PBEsol+D3 gives romarchite (SnO) an electronic density of states near the Fermi level (within about 0.2 eV) of 0.041 states/eV per atom. r2SCAN meta-GGA gives Sc<sub>2</sub>NbSbO<sub>8</sub> (space group Cm) a static dielectric constant κ of 20.1. r2SCAN meta-GGA gives SrInCrO<sub>4</sub> (space group I4mm) (remark: not the ground state) a maximum atom-resolved spin moment of 2.748 μ_B, an electronic density of states near the Fermi level (within about 0.2 eV) of 0.117 states/eV per atom and a spin polarization near the Fermi level of 99.53 %. r2SCAN meta-GGA predicts that Si<sub>3</sub>Ge<sub>5</sub> (space group Cm) (+0.5% (001) biaxial strain) has a first-shell Si bond distance (max.) of 2.430 angstrom and a perpendicular strain ε<sub>⊥</sub> along the (001) normal of -0.281 %.